Calculated properties

ordered Mg$_{0.5}$Zn$_{0.5}$O (#26), N at the O position (N$_{\mathrm{O}}$) (next to 3 Mg and 1 Zn), 1 in 16; r2SCAN; total spin moment per cell 1 Bohr magnetons; largest single-site spin moment (m$_{max}$) 0.616 Bohr magnetons
ordered K$_{0.8}$Na$_{0.2}$At (#166), Se at the At position (Se$_{\mathrm{At}}$) (site 2 of 3), 1 in 15; r2SCAN+rVV10; total spin moment per cell 1 Bohr magnetons; largest single-site spin moment (m$_{max}$) 0.823 Bohr magnetons
Mg$_2$Cd$_3$HgTe$_6$ (#156), In at the Hg position (In$_{\mathrm{Hg}}$), 1 in 4; r2SCAN+rVV10 (remark: doubtful: the moment doesn't fit the electron count, so bands are partly filled on this k-mesh); total spin moment per cell 0.618 Bohr magnetons; largest single-site spin moment (m$_{max}$) 0.121 Bohr magnetons
KAgRuCl$_6$ (#149), neutral interstitial He atom (He$_{\mathrm{i}}$), 27-atom cell; r2SCAN+rVV10; total spin moment per cell 6 Bohr magnetons; largest single-site spin moment (m$_{max}$) 1.272 Bohr magnetons
RbLiCd3O4 (Cm), neutral Li-on-Cd antisite (site 3 of 3), 27-atom cell; TM; total spin moment per cell 1 Bohr magnetons; largest single-site spin moment (m$_{max}$) 0.336 Bohr magnetons
CsBC$_4$N$_4$ (#88), neutral Cs vacancy defect (Vac$_{\mathrm{Cs}}$), 40-atom cell; r2SCAN; total spin moment per cell 1 Bohr magnetons; largest single-site spin moment (m$_{max}$) 0.029 Bohr magnetons
NpB6 (P4/mmm), neutral Np vacancy, 28-atom cell; PBEsol (remark: doubtful: the moment doesn't fit the electron count, so bands are partly filled on this k-mesh); total spin moment per cell 4.111 Bohr magnetons; largest single-site spin moment (m$_{max}$) 3.553 Bohr magnetons
Sr$_2$Mn$_2$OSe$_2$F$_2$ (#139), Bi at the Se position (Bi$_{\mathrm{Se}}$), 1 in 8; SOGGA (remark: doubtful); total spin moment per cell 0.079 Bohr magnetons; largest single-site spin moment (m$_{max}$) 4.104 Bohr magnetons
HfTi$_2$SiO$_8$ (#3), neutral Ti vacancy defect (Vac$_{\mathrm{Ti}}$) (site 1 of 2), 24-atom cell; PBEsol; total spin moment per cell 4 Bohr magnetons; largest single-site spin moment (m$_{max}$) 0.512 Bohr magnetons
Ag$_2$ZnSiS$_4$ (#7), Sb at the Si position (Sb$_{\mathrm{Si}}$), 1 in 4; TASK; total spin moment per cell 0.991 Bohr magnetons; largest single-site spin moment (m$_{max}$) 0.183 Bohr magnetons
Ba$_4$MnTaO$_8$ (#65), neutral Ba vacancy defect (Vac$_{\mathrm{Ba}}$) (site 1 of 2), 28-atom cell; mBEEF; total spin moment per cell 6 Bohr magnetons; largest single-site spin moment (m$_{max}$) 2.769 Bohr magnetons
Ag6TeO6 (R-3), neutral Ag vacancy, 26-atom cell; PBEsol (remark: doubtful); total spin moment per cell 0.273 Bohr magnetons; largest single-site spin moment (m$_{max}$) 0.021 Bohr magnetons